Computed values

| Formula | Case | Theory | Remark | Result |
|---|---|---|---|---|
| oxygen vacancy in TiN(001)/amorphous HfO2/TiN(001) capacitor stack with 5.2 nm⁻² of additional oxygen | in a-HfO2, 9.7 Å from the outermost atomic plane of the electrode at interface 1, coordinated by 4 Hf, 8.6×10¹³ cm⁻² | hybrid DFT (HSE06) | one site in one model; only metastable here; includes a wider rearrangement of the stack; a lone defect's would differ; not checked against measurements | formation energy at the electrode's Fermi level (against O2 molecules) 3.20 eV; scavenging energy to move this site's O into the electrode (negative if favourable) (on an inner site of the electrode's N, which is pushed towards the interface or into it) 3.87 eV; energy to move this site's O to the nearer interface (negative if favourable) 1.65 eV |
| O vacancy in a stack of monoclinic ZrO2(010) sandwiched between TiN(001) electrodes | 3-fold Zr-coordinated site in m-ZrO2, 4.3 Å from the electrode's outermost plane at interface 2, 9.2×10¹³ cm⁻² | hybrid DFT (HSE06) | one site in one model; includes a wider rearrangement of the stack; not checked against measurements | formation energy at the electrode's Fermi level (against O2 molecules) 5.74 eV; scavenging energy to move this site's O into the electrode (negative if favourable) (on an inner site of the electrode's N in its middle plane, which is pushed towards the interface or into it) 7.34 eV; scavenging energy to move this site's O into the electrode (negative if favourable) (in a vacancy of N that the electrode already has) 1.76 eV; energy to move this site's O to the nearer interface (negative if favourable) 0.42 eV |